First-principles data

formula; space group; case; functional; remark; result
WMoS₃Se; No. 156; Bi(S) (site 2 of 3), 3.7% Bi; PBE+D3(BJ); doubtful: the moment doesn't fit the electron count, so bands are partly filled on this k-mesh; "net spin magnetization integrated over the cell 0.753 μ_B; largest single-site spin moment (m_max) 0.110 μ_B"
NbW2SnS8; P-6m2; neutral Sn-on-S antisite (site 1 of 4), 36-atom cell; r2SCAN+rVV10; -; N(E) within ~0.4 eV of E_F 0.310 states/eV per atom